First-principles data

Calculations on tetragonal Mo2B [I4/mcm] (r2SCAN structure) with PBEsol + Boltzmann transport with a constant relaxation time (remark: the same calculation in r2SCAN missed its lab check on Hall coefficients for a constant mean free path; the lattice has imaginary phonons at 295 K in one or more functionals) yield an initial slope dρ_H/dB of the ordinary Hall resistivity for B ∥ a at 295 K (negative if electron-like) of -1.70 ×10⁻¹⁰ m³/C, a normal Hall coefficient at 295 K in a weak magnetic field parallel to c (negative for n-type conduction) of -1.21 ×10⁻¹⁰ m³/C and a direction-averaged ordinary low-field Hall coefficient RH at 295 K (negative for electrons) of -1.54 ×10⁻¹⁰ m³/C.

Calculations on a molecule of H2 occupying an interstice in an amorphous oxide of In and Ga in the atomic ratio 1:5 (averaged over void-adjacent sites) with HSE06 + transition-state theory with r2SCAN prefactors (remark: a learned potential made the glass; not checked against measurements) yield a log10 rate of the lowest-barrier H2 diffusion hop, in s⁻¹, charge state 0, T = 100 °C of -1.2, a log10 rate of the lowest-barrier H2 diffusion hop, in s⁻¹, charge state 0, T = 250 °C of 2.6 and a log10 rate of the lowest-barrier H2 diffusion hop, in s⁻¹, charge state 0, T = 400 °C of 4.8.